crystal; case; theory; remark; length of the newly formed Ge–F bond in the product [Å]
dimerized Ge(100)-(2×1) with one terminal Ge-H bond per dimer atom; "etch step (*Ge)GeF3 → *GeF + GeF2(g) (GeF2 leaving; once the site has reacted with 2 HF), simulation box with 1.28 nm² in-plane area"; r2SCAN+rVV10; may include the relief of strain in an etched pit; 1.78